Simulation summary

According to vdW-DF-C09, a (100) slab of VIr5 (space group Cmmm, #65) (5.7 Å thick film) (remark: doubtful: it includes the strain energy of another functional's geometry) has a surface energy per unit area of 4.04 J/m2.

According to LDA, a (11-20) slab of Mn4GaC2As (space group P-6m2, #187) (7.3 Å thick film) (remark: doubtful: it includes the strain energy of another functional's geometry) has a surface energy per unit area of 2.32 J/m2.

According to PBEsol, the (001) surface of YIrO4 (space group P21/c) (10.8 Å film) has a surface energy per unit area of 1.27 J/m2.

According to r2SCAN, a (110) slab of Ta2MoCo (space group P4/mmm, #123) (8.9 Å thick film) has a surface energy per unit area of 2.57 J/m2.

According to LDA, a (110) slab of MgZrIrAl (space group F-43m, #216) (11.3 Å thick film) (remark: doubtful: it includes the strain energy of another functional's geometry) has a surface energy per unit area of 1.88 J/m2.

According to WC, a (10-10) slab of Zr2VFe3 (space group P63/mmc, #194) (13.0 Å thick film) (remark: doubtful: it includes the strain energy of another functional's geometry) has a surface energy per unit area of 2.68 J/m2.

According to r2SCAN, a (100) slab of YCuBi2 (space group P4/nmm, #129) (6.7 Å thick film) has a surface energy per unit area of 0.70 J/m2.

At the LDA level, the (110) surface of half-Heusler ScNiSb (space group F-43m) (10.7 Å film) (remark: doubtful: it includes the strain energy of another functional's geometry) shows a surface energy per unit area of 1.80 J/m2.